With transition-state theory on HSE06-D3(BJ)//r2SCAN+rVV10, we obtain for RuO4 adsorbed on a full inhibitor layer of trimethoxy(propyl)silane (bound by Si(nPr)(OMe)3 + H* → SiC5H13O2* + CH4O; 2.8 per nm²) on a-SiO₂ with an OH site density of 4.1 sites/nm² (surface cell area 1.45 nm², p = 10 Pa) (remark: not checked against measurements; one patch of a glass that a learned potential made; the slab has a lower form; with estimated vibrations) a log10 θeq of the intact molecule at 250 °C, neglecting reactions of -8.5.

Calculations on bis(ethylcyclopentadienyl)ruthenium adsorbed on a full inhibitor layer of trimethylamine (bound by NMe3 → C3H8N* + ½ H2; 3.2 per nm²) on clean (0001) facet of Ru (surface cell area 1.57 nm², p = 10 Pa) with transition-state theory on r2SCAN+rVV10 (remark: not checked against measurements; with estimated vibrations) yield a log10 θeq of the intact molecule at 250 °C, neglecting reactions of -7.2.

With transition-state theory on rev-vdW-DF2//r2SCAN+rVV10, we obtain for H2O adsorbed on a full inhibitor layer of benzaldehyde (bound by benzaldehyde → C7H5O* + ½ H2; 2.0 per nm²) on bare W(110) (1.48 nm² cell, gas at 10 Pa) (remark: r2SCAN+rVV10 missed its lab check on layers' densities and losses; includes a rearrangement of the surface) a log10 θeq of the intact molecule at 250 °C, neglecting reactions of -9.2.

Calculations on hexanethiol adsorbed on amorphous Si₃N₄ with 4.3×10¹⁴ cm⁻² NH₂ and 4.3×10¹⁴ cm⁻² NH (surface cell area 1.16 nm², p = 10 Pa) with transition-state theory on optB88-vdW//r2SCAN+rVV10 (remark: not checked against measurements; one patch of a glass that a learned potential made; the slab has a lower form) yield a log10 θeq of the intact molecule at 250 °C, neglecting reactions of -4.6.